{"formula": "PdPt2Co3O6", "sg": "C2/m", "case": "+2.4% biaxial strain in the (001) plane, other dimensions held", "xc": "DFT (PBEsol)", "mean distance to the nearest neighbour [Å]": 1.933, "shortest distance from Pt to its first shell of neighbours [Å]": 1.996, "longest distance from Pt to its first shell of neighbours [Å]": 1.996}
{"formula": "SrRuO3", "sg": "Pm-3m", "case": "on the lattice of SrFeO3", "xc": "DFT (PBEsol)", "mean distance to the nearest neighbour [Å]": 2.053, "mean distance from the Ru site to its 6 nearest neighbours [Å]": 1.896}
{"formula": "SnTa2Zn", "sg": "Pmmm", "case": "+1.6% biaxial strain in the (001) plane, other dimensions held", "xc": "DFT (PBE)", "mean distance to the nearest neighbour [Å]": 2.836, "shortest distance from Ta to its first shell of neighbours [Å]": 2.789, "longest distance from Ta to its first shell of neighbours [Å]": 3.040}
{"formula": "B1 aluminium nitride", "case": "+2% biaxial strain in the (111) plane, other dimensions held", "xc": "DFT (PBEsol)", "mean distance to the nearest neighbour [Å]": 2.049, "shortest distance from Al to its first shell of neighbours [Å]": 2.049, "longest distance from Al to its first shell of neighbours [Å]": 2.049}
{"formula": "BiGaGeS4", "sg": "I-4m2", "case": "on the lattice of GeBiSbS4", "xc": "DFT-LDA", "mean distance to the nearest neighbour [Å]": 2.572, "mean distance from the Ga site to its 6 nearest neighbours [Å]": 2.604}
{"formula": "Al2CaSi2", "sg": "P-3m1", "case": "on the lattice of SrAl2Si2", "xc": "DFT (PBEsol)", "mean distance to the nearest neighbour [Å]": 2.649, "mean distance from the Ca site to its 6 nearest neighbours [Å]": 3.113}
{"formula": "NbSSe", "case": "two-dimensional structure", "xc": "DFT-LDA", "mean distance to the nearest neighbour [Å]": 2.481, "height between the outermost atoms [Å]": 3.199, "lattice constant a [Å]": 3.335, "mean distance from the Nb site to its 6 nearest neighbours [Å]": 2.505}
{"formula": "Ba2Ni5Ge4", "sg": "C2/m", "case": "+1.6% biaxial strain in the (010) plane, other dimensions held", "xc": "r2SCAN meta-GGA", "mean distance to the nearest neighbour [Å]": 2.522, "shortest distance from Ba to its first shell of neighbours [Å]": 3.402, "longest distance from Ba to its first shell of neighbours [Å]": 4.120}
{"formula": "Ca2O6TiZr", "sg": "P4/mcc", "case": "on the lattice of Sr2TiZrO6", "xc": "DFT (PBEsol)", "mean distance to the nearest neighbour [Å]": 2.102, "mean distance from the Ca site to its 12 nearest neighbours [Å]": 2.842}
{"formula": "Ag2Nb3S6Te", "sg": "Amm2", "case": "+3% biaxial strain in the (001) plane, other dimensions held", "xc": "r2SCAN meta-GGA", "mean distance to the nearest neighbour [Å]": 2.536, "shortest distance from Ag to its first shell of neighbours [Å]": 2.691, "longest distance from Ag to its first shell of neighbours [Å]": 2.691}
{"formula": "IrNbRu2", "sg": "Fm-3m", "case": "on the lattice of NbRu2Al", "xc": "DFT (PBE)", "mean distance to the nearest neighbour [Å]": 2.678, "mean distance from the Ir site to its 8 nearest neighbours [Å]": 2.678}
{"formula": "Li5N2ScTe", "sg": "P4/mmm", "case": "on the lattice of Li5GaN2Te", "xc": "DFT-LDA", "mean distance to the nearest neighbour [Å]": 2.058, "mean distance from the Sc site to its 2 nearest neighbours [Å]": 1.969}
{"formula": "MgSn5O6", "sg": "P4mm", "case": "+2.4% biaxial strain in the (001) plane, other dimensions held", "xc": "PBE+D3(BJ)", "mean distance to the nearest neighbour [Å]": 2.205, "shortest distance from Sn to its first shell of neighbours [Å]": 2.254, "longest distance from Sn to its first shell of neighbours [Å]": 2.289}
{"formula": "AgBiGe2P4", "sg": "I-4", "case": "+2% biaxial strain in the (001) plane, other dimensions held", "xc": "DFT (PBE)", "mean distance to the nearest neighbour [Å]": 2.474, "shortest distance from P to its first shell of neighbours [Å]": 2.392, "longest distance from P to its first shell of neighbours [Å]": 2.844}
{"formula": "TaWS4", "case": "sheet, +4.5% uniaxial strain along a shortest lattice vector, other dimensions held", "xc": "DFT (PBE)", "mean distance to the nearest neighbour [Å]": 2.446, "height between the outermost atoms [Å]": 3.084, "shortest distance from W to its first shell of neighbours [Å]": 2.423, "longest distance from W to its first shell of neighbours [Å]": 2.463}
{"formula": "CrO3", "sg": "Ama2", "case": "+1% uniaxial strain along [100]", "xc": "r²SCAN+D3(BJ)", "remark": "doubtful", "mean distance to the nearest neighbour [Å]": 1.628, "shortest distance from Cr to its first shell of neighbours [Å]": 1.584}